## Ru(dmpd)2 adsorbed on Ru(10-15) precovered with 11.8 H per nm², 1.69 nm² cell, dmpd: 2,4-dimethylpentadienyl
RPBE//rev-vdW-DF2 results
remark: the same calculation in rev-vdW-DF2 missed its lab check on clean surfaces; an adsorbed state may be short-lived; it binds differently on the clean surface
weakening of adsorption relative to the clean surface (positive if weaker): 2.56 eV

## SiH2Cl on diazabutadiene-precovered (0.7 iPr-dad nm⁻²) Si-terminated CoSi2(111), 1.49 nm² cell, iPr-dad: 1,4-diisopropyl-1,4-diazabutadiene
RPBE//rev-vdW-DF2 results
remark: the same calculation in rev-vdW-DF2 missed its lab check on clean surfaces; the clean surface's cell may differ in width
weakening of adsorption relative to the clean surface (positive if weaker): -0.08 eV

## NbCl5 adsorbate on the silicon-terminated (10-12) face of NbSi2 already covered by 13.7 additional silicon atoms per square nanometer, 1.53 nm² cell
rev-vdW-DF2 results
remark: this method missed its lab check on clean surfaces; a ligand has nearly left the adsorbed molecule; it may split as it lands; the layer has a lower arrangement that the search missed; the clean surface was searched harder than the layer
weakening of adsorption relative to the clean surface (positive if weaker): 1.07 eV

## Ni(dmap)2 adsorbed on Al/Ni-terminated NiAl(110) precovered with 1.8 dmap per nm², 1.64 nm² cell, dmap: 1-dimethylamino-2-propoxide
r2SCAN+rVV10//rev-vdW-DF2 results
remark: the same calculation in rev-vdW-DF2 missed its lab check on clean surfaces; the search may have missed a lower arrangement of the layer; the clean surface was searched harder than the layer; it binds differently on the clean surface
weakening of adsorption relative to the clean surface (positive if weaker): 1.64 eV